r2SCAN gives Cu₂GeO₃ (P1̄, no. 2) a bulk modulus of 113 GPa.
r2SCAN predicts that Al₄Sc (Cmmm, no. 65) has a bulk modulus of 92 GPa.
r2SCAN gives Ni2HfTe2 (Pnma) a bulk modulus of 32 GPa.
r2SCAN+D4 predicts that C₂S₂Si₃ (P4̄m2, no. 115) has a bulk modulus of 63 GPa.